First-principles data

- HgZnSeTe (P3m1), (11-20) surface, 8.6 Å film: HSE06+D3(BJ) ionization potential 5.97 eV
- YCoC2 (Amm2), (010) surface, 4.5 Å film: GGA-PBE surface energy 2.20 J/m2
- MgTa2O6 (P42/mnm), (001) surface, 9.2 Å film: GGA-PBEsol CBM depth below vacuum 4.99 eV
- TaV3Zr4C4N4 (No. 156): GGA-PBEsol formation enthalpy -0.70 eV/atom
- (001) SiGe surface (No. 12), 13.4 Å film, hydrogen-capped: GGA-PBEsol ionization potential 4.67 eV
- AgCuAl3 (No. 156), In incorporated on the Ag sublattice (In_Ag), 1 in 6: PET-OMat-S (machine-learned potential) energy of substitution 1.49 eV
- tetragonal perovskite BaTiO3, neutral Ti vacancy defect (Vac_Ti), 30-atom cell: GGA-PBEsol total spin moment ms of the cell 4 μ_B, maximum spin magnetic moment on a single atom 0.353 μ_B
- NbWSe4 (No. 12), two-dimensional crystal, 2 layers: r2SCAN meta-GGA work function Φ 5.56 eV
- (0001) corundum-type In2O3 surface, 9.8 Å film: GGA-PBE surface energy 1.03 J/m2
- Hf3ZrO8 (I-42m), neutral Zr-on-Hf antisite (4-fold site), 24-atom cell: r2SCAN meta-GGA average displacement of first-nearest-neighbor atoms away from the defect site 0.023 Å, largest displacement of a host atom 0.023 Å
- Ge3Si3N8 (No. 166), C incorporated on the N sublattice (C_N) (next to 2 Ge and 2 Si), 1 in 16: SevenNet-0+D3(BJ) (machine-learned potential) energy of substitution 2.68 eV
- NbCo2Al (No. 123): GGA-PBEsol formation enthalpy -0.38 eV/atom